Ag2Sb2MnSe6 (C2), C2 order with 67% unlike pairs
functional: HSE06
density of states within about 0.4 eV of the Fermi level: 0.314 states/eV per atom
spin polarisation near the Fermi level: 30.02 %
largest spin moment on one atom: 4.486 μB

CdPbAs₂ (Amm2)
functional: HSE06
density of states within about 0.4 eV of the Fermi level: 0.158 states/eV per atom

USSe (Pnma), +1.5% strain applied along the [100] axis
functional: r2SCAN
density of states within about 0.4 eV of the Fermi level: 0.491 states/eV per atom
spin polarisation near the Fermi level: 95.27 %
largest spin moment on one atom: 1.927 μB

ZrMo₃Se₂Te₆ (P3m1)
functional: r²SCAN+rVV10
density of states within about 0.4 eV of the Fermi level: 0.235 states/eV per atom

Ni₂Pd₄Au₃In₃ (P3m1)
functional: rSCAN
density of states within about 0.4 eV of the Fermi level: 0.527 states/eV per atom

Pb5Si10C (P3m1)
functional: r2SCAN
density of states within about 0.4 eV of the Fermi level: 0.222 states/eV per atom

Ti₂Rh₂Co₂ZnAl (P4mm)
functional: HSE03
density of states within about 0.4 eV of the Fermi level: 0.266 states/eV per atom
spin polarisation near the Fermi level: 43.24 %
largest spin moment on one atom: 1.454 μB

V2Mn4GeSi (P4/mmm), P4/mmm order with 33% unlike pairs
functional: HSE06
density of states within about 0.4 eV of the Fermi level: 0.583 states/eV per atom

Nb3Hf2Ta3C8 (P2/m)
functional: HSE06
density of states within about 0.4 eV of the Fermi level: 0.255 states/eV per atom

anticotunnite Mg₂Ge, (001)-plane biaxial strain: +0.8%
functional: PBEsol
density of states within about 0.4 eV of the Fermi level: 0.218 states/eV per atom
energy relative to the unstrained cell: 0.844 meV/atom
mean in-plane stress, positive in tension: 0.868 GPa

Ta₃SnO₈ (P2)
functional: revTPSS
density of states within about 0.4 eV of the Fermi level: 0.371 states/eV per atom

Sc₂Al₃SiGe (P1̄), (001)-plane biaxial strain: +4.5%, cell clamped out of plane
functional: HSE03
density of states within about 0.4 eV of the Fermi level: 0.289 states/eV per atom

CoPd2 (Immm), spins up-up-down-down
functional: r2SCAN
density of states within about 0.4 eV of the Fermi level: 0.843 states/eV per atom
largest spin moment on one atom: 2.296 μB

InSbSe₄ (P1̄)
functional: PBEsol
density of states within about 0.4 eV of the Fermi level: 0.358 states/eV per atom

ZrWN2 (P-6)
functional: rev-vdW-DF2
density of states within about 0.4 eV of the Fermi level: 0.174 states/eV per atom

AsO₂ (Pmna)
functional: r²SCAN-L
density of states within about 0.4 eV of the Fermi level: 0.026 states/eV per atom

Cr2NiZn (P4/mmm)
functional: HSE06
density of states within about 0.4 eV of the Fermi level: 0.432 states/eV per atom
largest spin moment on one atom: 3.229 μB

Ti₆NbAl₅ (P2/m), [100]–[010] shear strain: +1.5%
functional: LDA
density of states within about 0.4 eV of the Fermi level: 0.862 states/eV per atom

CoGaGe (Pnma), -0.75% biaxial strain in the (001) plane
functional: vdW-DF-cx
density of states within about 0.4 eV of the Fermi level: 0.595 states/eV per atom

W₂MoSiC₄ (P3m1), ordered P3m1 structure with 20% unlike-atom pairs
functional: HSE06
density of states within about 0.4 eV of the Fermi level: 0.372 states/eV per atom

Cr₂MoVN₄ (P3m1), ordered P3m1 structure with 4% unlike-atom pairs
functional: AM05
density of states within about 0.4 eV of the Fermi level: 0.574 states/eV per atom

Ru₆Cd₅P (Immm)
functional: HSE06
density of states within about 0.4 eV of the Fermi level: 0.506 states/eV per atom
spin polarisation near the Fermi level: -29.15 %
largest spin moment on one atom: 1.575 μB

VO (F-43m)
functional: PBEsol
remark: not the ground state
density of states within about 0.4 eV of the Fermi level: 0.984 states/eV per atom
spin polarisation near the Fermi level: 57.06 %
largest spin moment on one atom: 1.613 μB

IrMoO5 (Pmma)
functional: rVV10
density of states within about 0.4 eV of the Fermi level: 0.386 states/eV per atom